First-principles data

[ωB97M-V//ωB97X-D3(BJ)] gas-phase dissociation VCp → V + Cp (remark: not checked against measurements; a ground state's spin is unsure): D_0 = 3.41 eV
[B2GP-PLYP-D3(BJ)//ωB97X-D3(BJ)] gas-phase dissociation GaCl2(OtBu) → GaCl(OtBu) + Cl (remark: not checked against measurements): D_0 = 4.18 eV
[ωB97M-V//ωB97X-D3(BJ)] the gas-phase dissociation CuS → Cu + S (remark: not checked against measurements): D_0 = 2.96 eV
[PBE0-D3(BJ)//ωB97X-D3(BJ)] gas-phase dissociation SiMeCl3 → SiMeCl2 + Cl (remark: not checked against measurements): D_0 = 4.69 eV